Computed values

Formula & Case & Functional & Remark & Result \\
\hline
gas-phase reaction SiH → Si + H & - & PBE0-D3(BJ) & - & bond strength as the dissociation enthalpy at T = 298 K 291.5 kJ mol⁻¹; entropy of reaction, ΔS$_{rxn}$ (T = 298 K, P = 1 bar) 85 J/(mol K) \\
low-density amorphous InGaZnO$_4$ (5.53 g/cm³) & Zn atom (bonded to 5 O at 1.97 to 2.42 Å), defect-free, quenched sample 1 & r²SCAN with semicore states & such values missed their lab check; a learned potential made the glass & ⁶⁷Zn quadrupole coupling C_Q (eQV_zz/h) 16.6 MHz \\